Simulation summary

* α-cristobalite SiO₂(101) surface with 4.9 single silanol groups/nm², reaction O-WF3(OH)2* + H2O → O-WF2(OH)3* + HF (co-reactant's ligand exchange; following O-H* + WF6 → O-WF5* + HF and then O-WF5* + H2O → O-WF4(OH)* + HF and then O-WF4(OH)* + H2O → O-WF3(OH)2* + HF; the grafted W is bonded to one O of the surface), computational cell spanning 1.63 nm^2: transition-state theory on HSE06-D3(BJ)//r2SCAN+rVV10 with a ωB97M-V cluster correction (remark: r2SCAN+rVV10 missed its lab check on barriers; a higher saddle may lie on the way; the products lie above the transition state) log10 surface reaction rate constant (s⁻¹, from the adsorbed state, 300 °C) 1.7, log10 surface reaction rate constant (s⁻¹, from the adsorbed state, 400 °C) 3.2
* otherwise Cl-covered Ge(001)-2×1, reaction CH3* + H* → CH4(g) (recombinative desorption) at the two atoms of one dimer (Ge-CH3 and Ge-H), 2.56 nm² cell: transition-state theory on rev-vdW-DF2//r2SCAN+rVV10 (remark: r2SCAN+rVV10 missed its lab check on barriers) log10 kIS→TS (k in s⁻¹, IS = start of the path) at 300 °C -4.0, log10 kIS→TS (k in s⁻¹, IS = start of the path) at 400 °C -1.3, log10 kIS→TS (k in s⁻¹, IS = start of the path) at 500 °C 0.6
* β-Si3N4(0001) with 6.0 NH2 and 6.0 NH per nm², reaction N-H* + Y(MeCp)3 → N-Y(MeCp)2* + MeCpH (first ligand exchange), 1.50 nm² cell: transition-state theory on r2SCAN+rVV10 (remark: this method missed its lab check on barriers) log10 surface reaction rate constant (s⁻¹, from the adsorbed state, 100 °C) -9.2, log10 surface reaction rate constant (s⁻¹, from the adsorbed state, 200 °C) -4.7, log10 surface reaction rate constant (s⁻¹, from the adsorbed state, 300 °C) -1.7, log10 surface reaction rate constant (s⁻¹, from the adsorbed state, 400 °C) 0.4
* otherwise clean silicon (001)-(2×1) surface, reaction SiH2Cl* → SiHCl* + H* (decomposition of an adsorbed fragment; the group's H moves to a surface Si atom that is three or more bonds from its site, and its Si atom bonds to a surface Si atom that is two bonds from its site) at the two atoms of one dimer (Ge-SiH2Cl and Ge-Cl), 2.36 nm² simulation cell: transition-state theory on HSE06-D3(BJ)//r2SCAN+rVV10 (remark: r2SCAN+rVV10 missed its lab check on barriers; a lower path may exist; may be too high, as neighbouring dimers tilt alike at a saddle; other bonds change too; the reference surface relaxed to a lower form) log10[k(400 °C)/s⁻¹] 1.3, log10[k(600 °C)/s⁻¹] 3.8, log10[k(800 °C)/s⁻¹] 5.5, log10[k(1000 °C)/s⁻¹] 6.6
* otherwise clean GaN(10-10), reaction CH3* + H* → CH4(g) (recombinative desorption) at two bonded surface atoms (B-CH3 and N-H), 1.32 nm² cell: transition-state theory on rev-vdW-DF2//r2SCAN+rVV10 (remark: r2SCAN+rVV10 missed its lab check on barriers) log10[k(700 °C)/s⁻¹] 3.5, log10[k(900 °C)/s⁻¹] 5.2, log10[k(1100 °C)/s⁻¹] 6.5
* hydroxylated bixbyite In₂O₃(111) with 3.4 bridging OH/nm², reaction O-H* + Ta(NMe2)5 → O-Ta(NMe2)4* + HNMe2 (first ligand exchange), 1.78 nm² simulation cell: transition-state theory on r2SCAN+rVV10 (remark: this method missed its lab check on barriers; a barrierless path may exist) log10 k_ads→TS (k in s⁻¹) at 100 °C 11.0, log10 k_ads→TS (k in s⁻¹) at 200 °C 11.3, log10 k_ads→TS (k in s⁻¹) at 300 °C 11.4, log10 k_ads→TS (k in s⁻¹) at 400 °C 11.6
* GaAs(110), with one OH on each top Ga and one H on each top As, reaction O-H* + WF6 → O-WF5* + HF (first ligand exchange), 1.35 nm² cell: transition-state theory on r2SCAN+rVV10 (remark: this method missed its lab check on barriers) log10 k_ads→TS (k in s⁻¹) at 400 °C 6.5
* SnF4(001), ligand transfer F* + AlCl2(CH3) → Cl* + AlFCl(CH3), which hands Cl to a top Sn atom (originally bonded to 6 F), 1.65 nm² cell: transition-state theory on RPBE//r2SCAN+rVV10 (remark: r2SCAN+rVV10 missed its lab check on barriers; a higher saddle may lie on the way) log10 k_ads→TS (s⁻¹) at 150 °C, adsorbed state as reactant 5.3, log10 k_ads→TS (s⁻¹) at 250 °C, adsorbed state as reactant 6.7, log10 k_ads→TS (s⁻¹) at 350 °C, adsorbed state as reactant 7.6
* MgF₂ (110), ligand transfer F* + B(CH3)3 → CH3* + BF(CH3)2, which hands CH3 to a top Mg atom (originally bonded to 5 F), in-plane supercell area: 1.58 nm2: transition-state theory on rev-vdW-DF2//r2SCAN+rVV10 (remark: r2SCAN+rVV10 missed its lab check on barriers; a lower path may exist; the products lie above the transition state) log10 k_ads→TS (s⁻¹) at 150 °C, adsorbed state as reactant -11.5, log10 k_ads→TS (s⁻¹) at 250 °C, adsorbed state as reactant -6.8, log10 k_ads→TS (s⁻¹) at 350 °C, adsorbed state as reactant -3.6
* fluorinated wurtzite ZnO(10-10), with 11.9 F per nm², ligand transfer F* + CH3COCl → Cl* + CH3COF, which hands Cl to a top Zn atom (originally bonded to 4 F and 1 O), 1.34 nm² cell: transition-state theory on HSE06-D3(BJ)//r2SCAN+rVV10 (remark: r2SCAN+rVV10 missed its lab check on barriers; a higher saddle may lie on the way; other bonds change too; the barrier may be largely the molecule's release from another site; the surface is metastable, as it has a lower form) log10 k_ads→TS (s⁻¹) at 150 °C, adsorbed state as reactant 5.5, log10 k_ads→TS (s⁻¹) at 250 °C, adsorbed state as reactant 6.8, log10 k_ads→TS (s⁻¹) at 350 °C, adsorbed state as reactant 7.7
* otherwise bare InAs(110), reaction Al(CH3)2* → AlCH3* + CH3* (decomposition of an adsorbed fragment; the group's CH3 moves to a surface In atom that is bonded to its site, and its Al atom bonds to a surface As atom that is two bonds from its site) at two bonded surface atoms (In-CH3 and As-Al(CH3)2), 1.57 nm² simulation cell: transition-state theory on rev-vdW-DF2//r2SCAN+rVV10 (remark: r2SCAN+rVV10 missed its lab check on barriers; the surface rearranged as it relaxed) log10 kIS→TS (k in s⁻¹, IS = start of the path) at 400 °C 6.1, log10 kIS→TS (k in s⁻¹, IS = start of the path) at 550 °C 7.3, log10 kIS→TS (k in s⁻¹, IS = start of the path) at 700 °C 8.1
* m-HfO₂(1̄11) surface, adsorbate-free, reaction BCl3 → BCl2* + Cl* (dissociative adsorption), computational cell spanning 1.31 nm^2: transition-state theory on r2SCAN+rVV10 (remark: this method missed its lab check on barriers) log10 surface reaction rate constant (s⁻¹, from the adsorbed state, 100 °C) 10.5, log10 surface reaction rate constant (s⁻¹, from the adsorbed state, 200 °C) 11.0, log10 surface reaction rate constant (s⁻¹, from the adsorbed state, 300 °C) 11.4, log10 surface reaction rate constant (s⁻¹, from the adsorbed state, 400 °C) 11.6
* otherwise H-covered Si(001)-2×1, reaction PHC(CH3)3* → PH2* + CH2C(CH3)2(g) (β-hydride elimination; the group's β H atom goes to the P atom that bore the alkyl) at the two atoms of one dimer (Si-PHC(CH3)3 and Si-H), 2.36 nm² cell: transition-state theory on ωB97M-V//r2SCAN+rVV10 (remark: not checked against measurements; a lower path may exist; a structure isn't fully relaxed) log10[k(400 °C)/s⁻¹] -7.5, log10[k(600 °C)/s⁻¹] -2.4, log10[k(800 °C)/s⁻¹] 0.8, log10[k(1000 °C)/s⁻¹] 3.0
* β-ZrF4(100) with one added ZrF4 unit, ligand transfer F* + Zn(C2H5)2 → C2H5* + ZnF(C2H5), which hands C2H5 to the added Zr atom (originally bonded to 6 F), 1.54 nm² cell: transition-state theory on r2SCAN+rVV10 (remark: this method missed its lab check on barriers; a lower path may exist; the products lie above the transition state) log10 k_ads→TS (s⁻¹) at 150 °C, adsorbed state as reactant 10.2, log10 k_ads→TS (s⁻¹) at 250 °C, adsorbed state as reactant 10.6, log10 k_ads→TS (s⁻¹) at 350 °C, adsorbed state as reactant 10.9
* hydroxylated m-ZrO₂(1̄11) (2.3 terminal OH, 2.3 bridging OH and 2.3 H₂O per nm²), reaction O-H* + AlMe2(OiPr) → O-AlMe(OiPr)* + CH4 (first ligand exchange), 1.33 nm² simulation cell: transition-state theory on r2SCAN+rVV10 (remark: this method missed its lab check on barriers; other bonds change too) log10 k_ads→TS (k in s⁻¹) at 100 °C 6.0, log10 k_ads→TS (k in s⁻¹) at 200 °C 7.4, log10 k_ads→TS (k in s⁻¹) at 300 °C 8.4, log10 k_ads→TS (k in s⁻¹) at 400 °C 9.1
* Re(0001) with 3.8 O per nm² on its terrace, etch step *ReO2 + *O → ReO3(g) (the Re is an adatom, and takes O from the terrace), 1.05 nm² cell: transition-state theory on r2SCAN+rVV10 (remark: not checked against measurements; a higher saddle may lie on the way; the products lie above the transition state) lg(k/s⁻¹) for passage over the barrier at 25 °C -5.0, lg(k/s⁻¹) for passage over the barrier at 250 °C 2.8, lg(k/s⁻¹) for passage over the barrier at 600 °C 6.9
* hydroxylated α-Al₂O₃(0001), with 15.3 bridging OH per nm², reaction O-Zr(NMe2)3* + H2O → O-Zr(NMe2)2(OH)* + HNMe2 (co-reactant's ligand exchange; following O-H* + Zr(NMe2)4 → O-Zr(NMe2)3* + HNMe2; the grafted Zr is bonded to one O and two OH of the surface), computational cell spanning 1.37 nm^2: transition-state theory on rev-vdW-DF2//r2SCAN+rVV10 (remark: r2SCAN+rVV10 missed its lab check on barriers; a lower path may exist) log10 of the rate constant of crossing the barrier from an intermediate in s⁻¹, 100 °C 5.9, log10 of the rate constant of crossing the barrier from an intermediate in s⁻¹, 200 °C 7.1, log10 of the rate constant of crossing the barrier from an intermediate in s⁻¹, 300 °C 7.9, log10 of the rate constant of crossing the barrier from an intermediate in s⁻¹, 400 °C 8.5
* Ta(110) with 3.3 Cl per nm² on its terrace, etch step *TaOCl2 + *Cl → TaOCl3(g) (the Ta is an adatom, and takes Cl from the terrace), 1.23 nm² cell: transition-state theory on rev-vdW-DF2//r2SCAN+rVV10 (remark: not checked against measurements; the products lie above the transition state) lg(k/s⁻¹) for passage over the barrier at 25 °C -1.0, lg(k/s⁻¹) for passage over the barrier at 250 °C 4.8, lg(k/s⁻¹) for passage over the barrier at 600 °C 7.9
* otherwise H-covered 3C-SiC(001)-2×1, reaction BH3(g) → BH2* + H* (dissociative adsorption) at the two atoms of one dimer (bare Si and bare Si), 1.52 nm² simulation cell: transition-state theory on HSE06-D3(BJ)//r2SCAN+rVV10 (remark: r2SCAN+rVV10 missed its lab check on barriers) log10 k_ads→TS (k in s⁻¹) at 1100 °C 12.0, log10 k_ads→TS (k in s⁻¹) at 1350 °C 12.1, log10 k_ads→TS (k in s⁻¹) at 1600 °C 12.2